First-principles data

compound, symmetry, system, functional, remark, result
Pt12Pd3Ga, "P4/mmm, tetragonal", "neutral Pt vacancy (VPt) (site 3 of 5), 32-atom cell, from the pure elements", MS1, doubtful: it includes the strain energy of another functional's geometry, energy of formation 1.45 eV
Ti4MoCo3, "P4/mmm, tetragonal", -, DFT-r2SCAN, -, unit-cell parameter a 3.035 Å; lattice parameter c 11.81 Å
Cs2NiBrCl5, "I4mm, tetragonal", "Se dopant on a Br site (SeBr), 1 in 4", SevenNet-0 (machine-learned potential), -, substitutional energy 1.04 eV
SrCuTaS4, "P2_1/m, monoclinic", "(1 1 0) facet, 9.2 Å film", MGGAC, -, calculated Eg 1.05 eV